Calculated properties

1. Na2SeS3 in P2_1/c: r2SCAN calculated electronic band gap 2.08 eV
2. CuK2P2O7 in Pnma: r2SCAN calculated electronic band gap 2.04 eV
3. Y3Si6N11 in P4bm: HSE06 calculated electronic band gap 4.31 eV
4. NbMnRh2 in Pmmn: r2SCAN calculated electronic band gap 0.00 eV
5. Pt8Co2Mn in C2/m: r2SCAN calculated electronic band gap 0.00 eV
6. FeNb in Pm-3m: r2SCAN calculated electronic band gap 0.00 eV
7. LiCrHfS4 in Imma: HSE06 calculated electronic band gap 2.16 eV
8. RbAg3Cd(CN)6 in P312: HSE06 calculated electronic band gap 3.77 eV
9. Ag2EuBaSe2F2 in P4mm: HSE06 calculated electronic band gap 1.45 eV
10. Al2Zn3Pd3 in P-62m: r2SCAN calculated electronic band gap 0.00 eV
11. HfAgTlS3 in P2_1/m: HSE06 calculated electronic band gap 1.94 eV
12. CsKCl2 in R-3m: HSE06 calculated electronic band gap 6.33 eV
13. C20H34N2NiO4P2S4 in P-1: HSE06 calculated electronic band gap 3.56 eV
14. TiMnNaS4 in P2/m: HSE06 calculated electronic band gap 0.00 eV
15. Pt2PdCa3 in Cmmm: r2SCAN calculated electronic band gap 0.00 eV
16. ReTl3ClF6 in P4/mbm: r2SCAN calculated electronic band gap 2.30 eV